r²SCAN predicts that the (111) surface of CeFe2Al10 [Cmcm] (terminated by a half-occupied layer of Fe over Al) has a local magnetic moment of the topmost Fe atoms of 2.62 μ_B and a local magnetic moment of the topmost Ce atoms of 1.02 μ_B.
r²SCAN gives the (001) surface of Bi2FeSbO8 [Cmmm] (terminated by a half-occupied layer of FeO2 over Bi) a local magnetic moment of the topmost Fe atoms of 2.76 μ_B.
r²SCAN predicts that the (001) surface of Eu2Cu(SO4)2(TeO3)2 [P-1] (terminated by a half-occupied layer of Cu over O) has a local magnetic moment of the topmost Cu atoms of 0.59 μ_B and a local magnetic moment of the topmost Eu atoms of 6.04 μ_B.
r²SCAN+U gives the (110) surface of Ba2CoMoO6 [Fm-3m] (terminated by 2 O over Ba2CoMoO2) a local magnetic moment of the topmost Co atoms of 2.45 μ_B.
r²SCAN gives the (131) surface of MnAl2 [Cmcm] (terminated by MnAl2 over MnAl2) a local magnetic moment of the topmost Mn atoms of 3.52 μ_B.
r²SCAN gives the (100) surface of VNiP [Pnma] (terminated by V over Ni) a local magnetic moment of the topmost V atoms of 1.78 μ_B.
r²SCAN predicts that the (100) surface of UTeS [Pnma] (terminated by U over S) has a local magnetic moment of the topmost U atoms of 1.96 μ_B.
r²SCAN predicts that the (111) surface of Fe2VSn [Fm-3m] (ending in half a plane of Sn over Fe) has a local magnetic moment of the topmost Fe atoms of 2.95 μ_B.
r²SCAN+U gives the (110) surface of KTl2MoF6 [Fm-3m] (terminated by 2 F over KTl2MoF2) a local magnetic moment of the topmost Mo atoms of 1.74 μ_B.
r²SCAN+rVV10 predicts that the (001) surface of MnPS3 [C2/m] (terminated by 3 S over P) has a local magnetic moment of the topmost Mn atoms of 4.34 μ_B.
r²SCAN predicts that the (10-12) surface of YbCuSi [P63/mmc] (terminated by CuSi over 2 Yb) has a local magnetic moment of the topmost Yb atoms of 0.14 μ_B.
r²SCAN gives the (001) surface of SrMnNiP2 [I-4m2] (terminated by a half-occupied layer of Sr over P) a local magnetic moment of the topmost Mn atoms of 3.19 μ_B.
r²SCAN+U gives the (111) surface of SrW2O6 [C2/m] (ending in 2 O over W) a local magnetic moment of the topmost W atoms of 0.35 μ_B.
r²SCAN gives the (112) surface of GdAg2Si2 [I4/mmm] (terminated by Si over GdAg2) a local magnetic moment of the topmost Gd atoms of 7.13 μ_B.
r²SCAN+U gives the (0001) surface of MnWO3 [R-3] (terminated by Mn over 3 O) a local magnetic moment of the topmost Mn atoms of 3.85 μ_B and a local magnetic moment of the topmost W atoms of 0.90 μ_B.
r²SCAN+rVV10 predicts that the (010) surface of C10H12CuN4O4 [P21/c] (ending in H over C, H, C, H, C and N) has a local magnetic moment of the topmost Cu atoms of 0.65 μ_B.
r²SCAN+U gives the (001) surface of HfVO4 [C2/m] (terminated by O over O and HfV) a local magnetic moment of the topmost V atoms of 0.74 μ_B.
r²SCAN gives the (10-10) surface of hexagonal Sc3In (terminated by ScIn over 2 Sc) a local magnetic moment of the topmost Sc atoms of 0.00 μ_B.
r²SCAN+U gives the (010) surface of AgNiF5 [C2/c] (ending in half a plane of F over 3 F) a local magnetic moment of the topmost Ni atoms of 1.70 μ_B.
r²SCAN gives the (112) surface of CeRh2P2 [P4/nmm] (ending in Rh over P) a local magnetic moment of the topmost Ce atoms of 0.92 μ_B.
r²SCAN predicts that the (11-20) surface of Mn2GaCr3Se8 [R-3m] (terminated by a half-occupied layer of Se over a half-occupied layer of Cr, a half-occupied layer of Se and Mn2GaCrSe4) has a local magnetic moment of the topmost Cr atoms of 3.00 μ_B and a local magnetic moment of the topmost Mn atoms of 4.20 μ_B.
r²SCAN gives the (10-11) surface of Sr3MnN3 [P63/m] (terminated by Sr over SrN) a local magnetic moment of the topmost Mn atoms of 0.82 μ_B.
r²SCAN predicts that the (111) surface of Fe2Al9 [P21/c] (ending in Al over Al and 2 Al) has a local magnetic moment of the topmost Fe atoms of 2.36 μ_B.
r²SCAN gives the (101) surface of Fe5B3 [I4/mcm] (ending in half a plane of B over Fe, B and Fe) a local magnetic moment of the topmost Fe atoms of 2.78 μ_B.